Calculations on barium disilicide in P6/mmm with DFT-PBE yield an average DOS within approximately ±0.2 eV of the Fermi level of 0.639 states/eV per atom, a polycrystalline shear modulus in the Voigt-Reuss-Hill approximation of 19.18 GPa, an E_VRH of 50.73 GPa, an elastic stiffness coefficient c11 of 62.93 GPa, an elastic stiffness coefficient c12 of 49.60 GPa and an elastic stiffness coefficient c13 of 28.40 GPa.

Calculations on Sn2VS6 in P-3m1 (P = 2 GPa) with DFT-r2SCAN yield a net spin moment of 0.11 μ_B/atom.

Calculations on Ni8CoFe3 in P2/m (+3% (010) biaxial strain) with DFT-r2SCAN yield an average DOS within approximately ±0.4 eV of the Fermi level of 0.551 states/eV per atom, a spin polarization P close to the Fermi level of -47.88 % and a maximum spin magnetic moment on a single atom of 3.108 μ_B.

Calculations on Re2Se4Cl5 in P1 with DFT (LDA) yield a maximum spin magnetic moment on a single atom of 0.672 μ_B.

With PBE+D3(BJ), we obtain for WMo3S6Se2 in P3m1 (+3% biaxial strain in the (0001) plane, other dimensions held) a strain energy of 24.94 meV/atom and an average in-plane stress (tensile positive) of 7.248 GPa.

Calculations on AlGaCo2 in P4/mmm (+1% (110) biaxial strain) with DFT-PBE yield a cell parameter a of 2.880 Å, a lattice constant c of 5.799 Å, a density of 7.407 g/cm³, an average nearest-neighbor distance of 2.484 Å, a minimum first-shell distance around Co of 2.482 Å and a maximum first-shell Co–neighbour separation r_max of 2.518 Å.

With MACE-MPA-0 (machine-learned potential), we obtain for MoW2N3 in P-6m2 a polycrystalline shear modulus in the Voigt-Reuss-Hill approximation of 208.6 GPa, an E_VRH of 543.9 GPa, an elastic stiffness coefficient c11 of 734.5 GPa, an elastic stiffness coefficient c12 of 370.4 GPa, an elastic stiffness coefficient c13 of 252.6 GPa and an elastic stiffness coefficient c33 of 933.0 GPa.

With SCC-DFTB (tight binding), we obtain for 4H diamond (carbon) (-0.8% uniaxial strain parallel to [0001]) a strain energy of 1.645 meV/atom and an applied uniaxial stress (σ > 0 for tension) of -11.80 GPa.

Experiment gives FeTe (P4/nmm) an ordered moment of 2.3 μB (for Fe, approximate). With DFT-PBEsol, we obtain for iron monotelluride in Cmcm an average DOS within approximately ±0.4 eV of the Fermi level of 1.166 states/eV per atom and a maximum spin magnetic moment on a single atom of 0.667 μ_B.

With r²SCAN+rVV10, we obtain for Ni2CoSi6 in Immm (+1% uniaxial strain parallel to [010]) an average DOS within approximately ±0.2 eV of the Fermi level of 0.126 states/eV per atom.

Calculations on silver orthovanadate in P-1 (+1% (001) biaxial strain) with DFT-HSE06 yield a calculated smallest valence-to-conduction band gap at the same k-point of 2.455 eV.

With DFT-r2SCAN, we obtain for CaCu5-type LaNi5 in P6/mmm a net spin moment of 0.29 μ_B/atom.